Simulation summary

| Compound | Symmetry | Method | Remark | Energy of formation [eV/atom] | lab value |
|---|---|---|---|---|---|
| NaC (sodium carbide) | I4₁/acd, tetragonal | PET-OMAD-S (machine-learned potential) | - | 0.29 | formation enthalpy = 17.18 kJ/mol for Na2C2 (298 K) |
| CoPtGeSi | Pm | PET-OMat-S (machine-learned potential) | - | -0.44 | - |
| Fe2GeSi | P-6m2 | LDA | doubtful: it includes the strain energy of another functional's geometry | -0.26 | - |
| TaSi2 | I4/mmm | RPBE | - | -0.37 | TaSi2 (P6222): formation enthalpy = -28.466 kcal/mol (298 K) |